HfSiCSn [No. 156], on the lattice of GeSiCSn by DFT (LDA) → DOS at the Fermi level 0.628 states/eV per atom
In3N2Sb [No. 156] by PBE+D2 (remark: doubtful: it includes the strain energy of another functional's geometry) → ΔHf 0.13 eV per atom
TiS [No. 187], +2% uniaxial strain along [0001] by DFT (r2SCAN) (remark: without LO-TO splitting) → maximum zone-center phonon frequency (no LO-TO splitting) 367 cm-1
CdZnSeTe [R3m], +1.2% biaxial strain in the (10-10) plane by DFT (LDA) → c 21.30 Å, mass density 5.837 g/cc, avg. NN distance rNN 2.557 Å, minimum distance from Zn to its nearest neighbors 2.513 Å, distance from zinc to the furthest atom in its first coordination sphere 2.604 Å, perpendicular strain ε⊥ along the (10-10) normal -1.206 %
Ca2PtZn [Amm2], -0.8% uniaxial strain along [010] by DFT-PBE → unit-cell parameter a 4.359 Å, lattice parameter b 4.194 Å, c 10.84 Å, mass density 5.707 g/cc, avg. NN distance rNN 2.823 Å, minimum distance from Zn to its nearest neighbors 2.581 Å
hexagonal InN, -1.5% uniaxial strain along [0001] by LAK → frequency of the lowest Γ-point optical mode (negative values denote imaginary frequencies) 78.50 cm-1
NbPCl [No. 187] by PBE+D3(BJ) → V/N 17.9 Å³ per atom
ScGaSi2O7 [No. 5] by DFT-PBEsol → V/N 10.9 Å³ per atom
Sc4In3N7 [No. 160] by PET-OMAD-S (machine-learned potential) → ΔHf -1.11 eV per atom
cubic perovskite SrZrO3 by PET-OMAD-S (machine-learned potential) → frequency of the lowest Γ-point optical mode (negative values denote imaginary frequencies) -83.55 cm-1
InGaAl2O6 [No. 8] by DFT-PBEsol (remark: without LO-TO splitting) → maximum zone-center phonon frequency (no LO-TO splitting) 766 cm-1
Ba3Sr2Bi3 [No. 115] by DFT-PBE → V/N 43.7 Å³ per atom